In-Ga-Zn oxide (amorphous, 1:1:4 metal atomic ratio), O atom (bonded to 1 Ga and 3 Zn; to 1 In, 1 Ga and 2 Zn without the defect; 3.07 Å from the defect) at interstitial H (charge -1; as a hydroxyl; nearest metals Zn at 2.2 Å, Zn at 2.3 Å, In at 2.5 Å, Zn at 2.7 Å and Zn at 2.9 Å) / HSE06 on r2SCAN geometries (remark: such values missed their lab check; a learned potential made the glass; metals trap two of the electrons, and in HSE06 such forms are almost never as stable as charge +1; includes a lasting rearrangement of the glass; the sign means little, as η is near 1) / ¹⁷O NMR quadrupolar coupling parameter C_Q: -2.91 MHz
In-Ga-Zn oxide (amorphous, 4:2:3 metal atomic ratio), O atom (bonded to 4 In; 3.93 Å from the defect) at interstitial H (charge -1; as H on metal; nearest metals Zn at 1.7 Å, Zn at 1.8 Å, In at 2.4 Å, In at 3.2 Å and Ga at 3.2 Å) / HSE06 on r2SCAN geometries (remark: such values missed their lab check; a learned potential made the glass; usually not the lowest form at this charge; includes a lasting rearrangement of the glass) / ¹⁷O NMR quadrupolar coupling parameter C_Q: 1.97 MHz
gallium zinc oxide (amorphous, 1 Ga per 2 Zn), O atom (bonded to 1 Ga and 2 Zn; 2.91 Å from the defect) at interstitial H (charge -1; as H on metal; nearest metals Zn at 1.6 Å, Zn at 1.6 Å, Zn at 2.6 Å, Zn at 2.8 Å and Zn at 3.5 Å) / LAK on r2SCAN geometries (remark: such values missed their lab check; a learned potential made the glass; usually not the lowest form at this charge; includes a lasting rearrangement of the glass) / ¹⁷O NMR quadrupolar coupling parameter C_Q: 2.91 MHz
In-Ga-Zn oxide (amorphous, 1:4:1 metal atomic ratio), O atom (bonded to 1 In and 2 Ga; 2.71 Å from the defect) at interstitial H (charge -1; as H on metal; nearest metals Ga at 1.6 Å, Zn at 2.5 Å, Ga at 2.7 Å, In at 2.9 Å and In at 3.3 Å) / HSE06 on r2SCAN geometries (remark: such values missed their lab check; a learned potential made the glass; usually not the lowest form at this charge) / ¹⁷O NMR quadrupolar coupling parameter C_Q: 6.07 MHz